AB-type thermal ALD of PtSi (A = Pt(PF₃)₄, B = SiH₂Cl₂) on Si-terminated PtSi(011) (cell axes b < a < c), doses: 10 Pa for 2 s then 100 Pa for 10 s, with 5 s purges
functional: a mean-field microkinetic model on RPBE//rev-vdW-DF2 (worse than guessing on published processes)
remark: this model missed its lab check; growth from the precursor alone may be false; saturation is unsure, as dense layers rebuild the surface; no growth of PtSi; that may be false, as this functional puts deposition too far uphill
net Pt loading per cycle at T = 400 °C: 0.00 atoms/nm²
net Si loading per cycle at T = 400 °C: 0.00 atoms/nm²